First-principles data

## glassy InGaZnO4, Ga atom (with a share of the trapped electrons; neighbours O at 1.90, 1.91 and 1.95 Å; nearest metal In at 2.95 Å; 1.38 Å from the defect) at an O vacancy (charge 0; the missing O was bonded to 3 In and 1 Ga; nearest metals Ga at 1.4 Å, In at 1.9 Å, In at 2.2 Å, In at 2.6 Å and Ga at 3.4 Å)
r2SCAN results
remark: such values missed their lab check; a learned potential made the glass
C_Q (e²qQ/h) of ⁷¹Ga: 14.1 MHz
quadrupolar asymmetry parameter η_Q: 0.28